Calculated properties

| Compound | Method | Remark | Result |
|---|---|---|---|
| decomposition of the SiCl adsorbate to Cl and Si adatoms on rhodium (211) | harmonic transition-state theory on r²SCAN+rVV10//rev-vdW-DF2 | the same calculation in rev-vdW-DF2 missed its lab check on barriers; the slab's lower magnetic state isn't used | log₁₀ of the forward rate constant kf (s⁻¹) at 200 °C 7.0; log₁₀ of the forward rate constant kf (s⁻¹) at 300 °C 7.9; log₁₀ of the forward rate constant kf (s⁻¹) at 400 °C 8.6; log10 of the reverse rate constant in s⁻¹ at 300 °C, per site at unit coverages 4.5 |
| conversion of adsorbed CH3C(O)CHCHCHCH and adsorbed oxygen into adsorbed CH3C(O)CHCHCHC and adsorbed OH on Ru(0001) | harmonic transition-state theory on r²SCAN+rVV10//rev-vdW-DF2 | the same calculation in rev-vdW-DF2 missed its lab check on barriers; close to its periodic image, so may depend on the cell's size | log10(kf/s⁻¹) at 200 °C, per site at unit coverages -2.2; log10(kf/s⁻¹) at 300 °C, per site at unit coverages 0.5; log10(kf/s⁻¹) at 400 °C, per site at unit coverages 2.4; log10 of the reverse rate constant in s⁻¹ at 300 °C, per site at unit coverages 4.4 |
| Mo((CH3)3CN)2* → Mo((CH3)3CN)* + (CH3)3CN* on the Mo(321) surface | harmonic transition-state theory on rev-vdW-DF2 | this method missed its lab check on barriers | log₁₀ of the forward rate constant kf (s⁻¹) at 200 °C 6.4; log₁₀ of the forward rate constant kf (s⁻¹) at 300 °C 7.6; log₁₀ of the forward rate constant kf (s⁻¹) at 400 °C 8.4; log10 of the reverse rate constant in s⁻¹ at 300 °C, per site at unit coverages 6.3 |
| reaction Ir(Cp)* + O* → Ir* + cyclo[CH(O)CHCHCHCH]* on Ir(211) | harmonic transition-state theory on r²SCAN+rVV10//rev-vdW-DF2 | the same calculation in rev-vdW-DF2 missed its lab check on barriers; the saddle is only one stage's, and another may be higher; a much lower path may exist; DFT didn't follow the whole path | log10(kf/s⁻¹) at 200 °C, per site at unit coverages -13.2; log10(kf/s⁻¹) at 300 °C, per site at unit coverages -8.7; log10(kf/s⁻¹) at 400 °C, per site at unit coverages -5.5; log10 of the reverse rate constant in s⁻¹ at 300 °C, per site at unit coverages 0.2 |
| splitting of adsorbed CH2CCH into adsorbed CHCCH and one hydrogen adatom on the nitrogen-terminated (10-11) plane of epsilon-phase TaN | harmonic transition-state theory on rev-vdW-DF2 | this method missed its lab check on barriers | log₁₀ of the forward rate constant kf (s⁻¹) at 200 °C -3.0; log₁₀ of the forward rate constant kf (s⁻¹) at 300 °C -0.1; log₁₀ of the forward rate constant kf (s⁻¹) at 400 °C 2.0; log10 of the reverse rate constant in s⁻¹ at 300 °C, per site at unit coverages 1.2 |
| CH2CHC(a) → CHCHC(a) + H(a) on the Al-terminated (110) face of Al3Ti | harmonic transition-state theory on r²SCAN+rVV10//rev-vdW-DF2 | the same calculation in rev-vdW-DF2 missed its lab check on barriers | log₁₀ of the forward rate constant kf (s⁻¹) at 200 °C 0.7; log₁₀ of the forward rate constant kf (s⁻¹) at 300 °C 3.0; log₁₀ of the forward rate constant kf (s⁻¹) at 400 °C 4.6; log10 of the reverse rate constant in s⁻¹ at 300 °C, per site at unit coverages 3.6 |
| reaction CN* → C* + N* on Si-terminated hexagonal MoSi2(10-11) | harmonic transition-state theory on rev-vdW-DF2 | this method missed its lab check on barriers; the surface itself rearranges; a much lower path may exist | log₁₀ of the forward rate constant kf (s⁻¹) at 200 °C -8.2; log₁₀ of the forward rate constant kf (s⁻¹) at 300 °C -4.6; log₁₀ of the forward rate constant kf (s⁻¹) at 400 °C -2.0 |